First-principles data

Crystal, System, Method, Remark, log₁₀[p_gas(25 °C)/bar], log₁₀[p_gas(100 °C)/bar], log₁₀[p_gas(400 °C)/bar]
added argon atom in amorphous Ta₂N, "mean over cells, most stable site half filled in equilibrium with ideal Ar gas", PBEsol on rescaled r2SCAN geometries, "not checked against measurements; the glass itself settled at a site, which makes this unsure; a most stable site has a host atom moved to another place, and a lower one may have been missed; a site's energy may be too low, if the glass itself settled; a learned potential made the glass", 65.0, 53.3, 32.4
added oxygen atom in amorphous Pd₈₀Si₂₀, "averaged over cells, most stable site half occupied in equilibrium with ideal triplet O₂ gas", RPBE on rescaled r2SCAN geometries, not checked against measurements; a learned potential made the glass, -4.1, -1.5, 3.0
added nitrogen atom in amorphous Mo₂C, "mean across supercells, equilibrium occupancy θ = 0.5 at the most stable site, ideal N₂ gas", RPBE on rescaled r2SCAN geometries, "not checked against measurements; a most stable site has a host atom moved to another place, and a lower one may have been missed; a cell of the glass isn't fully settled; a learned potential made the glass", -13.6, -9.0, -0.9
added oxygen atom in amorphous Ti₆₀Ni₄₀, "averaged over cells, most stable site half occupied in equilibrium with ideal triplet O₂ gas", RPBE on rescaled r2SCAN geometries, not checked against measurements; a learned potential made the glass, -157.5, -123.9, -64.6
added bromine atom in amorphous Ti₃₇Al₂₇C₃₆, "mean across supercells, equilibrium occupancy θ = 0.5 at the most stable site, ideal Br₂ gas", RPBE on rescaled r2SCAN geometries, "not checked against measurements; a most stable site has a host atom moved to another place, and a lower one may have been missed; a site's energy may be too low, if the glass itself settled; the glass itself settled at a site, which makes this unsure; a learned potential made the glass", 21.6, 19.1, 14.6
added chlorine atom in amorphous Ta₅₀Si₂₀N₃₀, "mean across supercells, equilibrium occupancy θ = 0.5 at the most stable site, ideal Cl₂ gas", r2SCAN, "not checked against measurements; a site's energy may be too low, if the glass itself settled; a most stable site has a host atom moved to another place, and a lower one may have been missed; the glass itself settled at a site, which makes this unsure; a learned potential made the glass", 4.0, 5.1, 6.9
added fluorine atom in amorphous Ti₃₅Si₂₂N₄₃, "mean across supercells, equilibrium occupancy θ = 0.5 at the most stable site, ideal F₂ gas", PBEsol on rescaled r2SCAN geometries, "not checked against measurements; the glass itself settled at a site, which makes this unsure; a site's energy may be too low, if the glass itself settled; a most stable site has a host atom moved to another place, and a lower one may have been missed; a learned potential made the glass", -132.4, -104.0, -54.0